At the DFT (LDA) level, a 2D sheet of Hf2ReS3Se3 shows a ΔH_f of -0.99 eV/atom. According to vdW-DF2, a 2D sheet of WMoS3Te in No. 31 (1 layer) (remark: doubtful: it includes the strain energy of another functional's geometry) has a ΔH_f of -0.50 eV/atom. According to DFT-r2SCAN, Zr3TiGaAl3 in No. 6 has a ΔH_f of -0.48 eV/atom. According to DFT (LDA), NaLaCd4P4 in P2/m (remark: doubtful: it includes the strain energy of another functional's geometry) has a ΔH_f of -0.47 eV/atom.